## Rb3SBr [Pnma]
r²SCAN+rVV10 results
formation enthalpy: -1.50 eV atom⁻¹

## Sr5Hf3F22 [P2_12_12]
r²SCAN results
formation enthalpy: -4.21 eV atom⁻¹

## C14H26Mo2N3NaO17 [P1]
r²SCAN+U+rVV10 results
formation enthalpy: -0.77 eV atom⁻¹

## LaY2AlN [P4/mmm]
r²SCAN results
formation enthalpy: -0.95 eV atom⁻¹

## MgPdIn [Pnma]
r²SCAN results
formation enthalpy: -0.53 eV atom⁻¹

## Eu2FeVO6 [P21/c]
r²SCAN+U results
formation enthalpy: -2.80 eV atom⁻¹

## Ag3As2Se4 [C2/c]
r²SCAN results
formation enthalpy: -0.05 eV atom⁻¹

## Fe5W(PO4)6 [P1]
r²SCAN+U results
formation enthalpy: -2.21 eV atom⁻¹